Computed values

SevenNet-0 (machine-learned potential) gives KGeO6I (space group #149) an elastic stiffness constant C44 of 13.83 GPa, a Poisson's ratio (Voigt–Reuss–Hill average) of 0.295, a polycrystalline longitudinal elastic wave velocity vl of 4.770 km/s, a transverse wave speed cT in a polycrystalline solid of 2.572 km/s and a Debye characteristic temperature from elastic data of 343.7 K.
PET-MAD-S 1.6 (machine-learned potential) gives RbRhTe2 (space group #166) an elastic stiffness constant C44 of 21.85 GPa, a Poisson's ratio (Voigt–Reuss–Hill average) of 0.279, a polycrystalline longitudinal elastic wave velocity vl of 3.293 km/s, a transverse wave speed cT in a polycrystalline solid of 1.825 km/s and a Debye characteristic temperature from elastic data of 196.3 K.
PET-MAD-S 1.6 (machine-learned potential) predicts that CdAlF6 (space group #148) has an elastic stiffness constant C44 of 28.06 GPa, a Poisson's ratio (Voigt–Reuss–Hill average) of 0.156, a polycrystalline longitudinal elastic wave velocity vl of 3.404 km/s, a transverse wave speed cT in a polycrystalline solid of 2.174 km/s and a Debye characteristic temperature from elastic data of 304.6 K.
DFT (PBEsol) predicts that Ga2Al5P4Sb3 (space group R3m) has an elastic stiffness constant C44 of 31.53 GPa, a Poisson's ratio (Voigt–Reuss–Hill average) of 0.274, a Vickers hardness predicted by an empirical model of 5.383 GPa, a polycrystalline longitudinal elastic wave velocity vl of 5.487 km/s, a transverse wave speed cT in a polycrystalline solid of 3.063 km/s and a Debye characteristic temperature from elastic data of 352.8 K.
PET-OMat-S (machine-learned potential) predicts that LiAg2SbS4 (space group #82) has an elastic stiffness constant C44 of 17.34 GPa, a Poisson's ratio (Voigt–Reuss–Hill average) of 0.350, a polycrystalline longitudinal elastic wave velocity vl of 3.680 km/s, a transverse wave speed cT in a polycrystalline solid of 1.769 km/s and a Debye characteristic temperature from elastic data of 205.7 K.
MACE-MPA-0 (machine-learned potential) predicts that Mg2PbGeP4 (space group I-4) has an elastic stiffness constant C44 of 25.02 GPa, a Poisson's ratio (Voigt–Reuss–Hill average) of 0.367, a polycrystalline longitudinal elastic wave velocity vl of 4.848 km/s, a transverse wave speed cT in a polycrystalline solid of 2.222 km/s and a Debye characteristic temperature from elastic data of 255.8 K.
HSE06 hybrid DFT predicts that MgSc2Au (space group Fm-3m) has an elastic stiffness constant C44 of 62.39 GPa, a Poisson's ratio (Voigt–Reuss–Hill average) of 0.270, a polycrystalline longitudinal elastic wave velocity vl of 4.689 km/s, a transverse wave speed cT in a polycrystalline solid of 2.633 km/s and a Debye characteristic temperature from elastic data of 318.3 K.
DFT (PBEsol) gives Cu7Co (space group #225) (remark: not the ground state) an elastic stiffness constant C44 of 98.63 GPa, a maximum local spin moment of 1.017 Bohr magnetons, a Poisson's ratio (Voigt–Reuss–Hill average) of 0.337, a polycrystalline longitudinal elastic wave velocity vl of 5.235 km/s, a transverse wave speed cT in a polycrystalline solid of 2.594 km/s and a Debye characteristic temperature from elastic data of 387.6 K.